Computed values

Crystal  Space group  Method  Formation energy per atom [eV per atom]
Li4Si2Se5S  #8  PBEsol  -0.89
InAl2GaP3Sb  #6  PBEsol  -0.28
Tl7InTe4  #156  PBEsol  -0.21
Hg4Zn2Se3Te2S  #8  r2SCAN  -0.36